Calculations on a neutral molybdenum monovacancy in a sheet of molybdenum disulfide (under +1.2% of biaxial strain in its plane, 36-atom cell, S-rich) with PBEsol yield an E_f of 4.68 eV.

With PBEsol, we obtain for lead replacing tin in cubic VCo2Sn [#225] (1 in 8) a DOS near EF (about ±0.4 eV) of 0.931 states/eV per atom, a cell spin magnetic moment of 23.73 μB and a maximum atom-resolved spin moment of 1.041 μB.

With HSE06, we obtain for tetragonal BiSi2NbO8 [#119] a calculated maximum bandgap in the neighbourhood of the Fermi energy of 2.092 eV and a calculated gap between the highest occupied and lowest unoccupied levels of 2.092 eV.

Calculations on a 2D slab of In2Ga4SeS5 with HSE06 yield an IP of 6.50 eV.

Calculations on the tetragonal PtCu (110) surface [#99] (7.7 Å film) with LDA yield a workfunction of 5.61 eV.

With PBE, we obtain for a sheet of ReMoO6 a lattice constant a of 3.759 Å, a lattice constant b of 3.785 Å, an average nearest-neighbor distance of 1.811 Å, an out-of-plane distance between the outermost atoms of 6.319 Å and an average nearest-neighbor distance for molybdenum atoms of 1.673 Å.

Calculations on Tl substituting for Ge in a sheet of GeSe (12.5% Tl) with PBE (remark: doubtful) yield a workfunction of 4.32 eV.

With PET-OMat-S (machine-learned potential), we obtain for orthorhombic TiTaGe2 [#38] (remark: doubtful) a bulk elastic modulus of 139 GPa.

With PBEsol, we obtain for the orthorhombic CoNiGeSi (010) surface [#26] (11.8 Å film) (remark: doubtful: it includes the strain energy of another functional's geometry) a surface energy σ of 2.17 J/m².

With PBEsol, we obtain for the orthorhombic HfTaSi (010) surface [#62] (7.2 Å film) a workfunction of 3.87 eV.

With PET-OMat-S (machine-learned potential), we obtain for monoclinic FeNi3B4 [#6] a bulk elastic modulus of 263 GPa.

Calculations on a neutral titanium monovacancy in monoclinic TiNbSiGe [#8] (32-atom cell, from the pure elements) with r2SCAN+SOC (remark: doubtful: it includes the strain energy of another functional's geometry) yield an E_f of 2.18 eV.

Calculations on a sheet of Hf3S4Se2 with PBEsol yield an IP of 5.80 eV.

Calculations on Ag4In3Sn [Pmm2] with RPBE (remark: doubtful: it includes the strain energy of another functional's geometry) yield a ΔEf of 0.00 eV/atom.

Calculations on monoclinic Hf2ZrSe5Te [#8] with PET-OMat-S (machine-learned potential) (remark: doubtful: it includes the strain energy of another functional's geometry) yield a ΔEf of -1.24 eV/atom.

Calculations on mercury replacing gallium in trigonal In3GaSe3S [#156] (1 in 4) with PBE+D3(BJ) (remark: doubtful) yield a ΔE_sub of 1.14 eV.

With PBE, we obtain for the (100) surface of BaTe3 [P-421m] (4.0 Å film) (remark: doubtful: it includes the strain energy of another functional's geometry) a surface energy σ of 0.29 J/m².

With PBE, we obtain for hexagonal TaSiC2 [#186] a lattice constant a of 3.239 Å and a c of 21.86 Å.

With MACE-MPA-0 (machine-learned potential), we obtain for tetragonal Fe2PtNi9 [#123] a volume per atom of 11.5 Å³/atom.

Calculations on a 2D slab of 2H-tin disulfide (1 layer) with PBEsol+D3(BJ) yield a calculated energy gap of 1.50 eV. When SnS2 (P-3m1) is measured, the band gap is 2.27 eV (monolayer).

With PBEsol, we obtain for the tetragonal calcium copper oxychloride (100) surface [#139] (5.7 Å film) a workfunction of 4.65 eV.

Calculations on the trigonal CoAgCu (11-20) surface [#156] (6.6 Å film) with PBEsol (remark: not the ground state) yield a surface energy σ of 1.49 J/m².

Calculations on tetragonal KZn4As3 [#123] with r2SCAN yield a lattice constant a of 4.126 Å and a c of 10.21 Å.

With PBEsol, we obtain for P substituting for C (site 2 of 4) in 8H-SiC [P63mc] (12.5% P) (remark: doubtful) a cell spin magnetic moment of 0.199 μB and a maximum atom-resolved spin moment of 0.015 μB.

Calculations on the (010) surface of Cu2SnS3 [Cc] (11.4 Å film) with PBE yield an EA of 4.73 eV.

Calculations on the tetragonal MnFePtCo (110) surface [#99] (4.1 Å film) with r2SCAN yield a workfunction of 4.74 eV.

With PBE, we obtain for orthorhombic BaSr4O5 [#71] a calculated energy gap of 2.54 eV.

Calculations on the orthorhombic CoNiB (110) surface [#69] (3.6 Å film) with PBEsol yield a surface energy σ of 2.85 J/m².

Calculations on a (100) slab of Al3N2As (about 10 Å thick (on the ordered crystal's own axes), with P for the outermost As) with PBE yield an IP of 5.17 eV.

With PBE+D2, we obtain for a 2D slab of orthorhombic antimony selenide [#62] (2 layers) an EA of 4.21 eV. Measurements on Sb2Se3 (Pnma) find an electron affinity of 4.15 eV.

Calculations on Zr2GeSiO8 [I-4] with HSE06@PBE yield a calculated maximum bandgap in the neighbourhood of the Fermi energy of 6.168 eV and a calculated gap between the highest occupied and lowest unoccupied levels of 6.168 eV.

Calculations on a neutral antimony monovacancy (next to 6 Te) in triclinic Sb6STe8 [#2] (30-atom cell, from the pure elements) with PET-OMat-S+D3(BJ) (machine-learned potential) yield an E_f of 1.15 eV.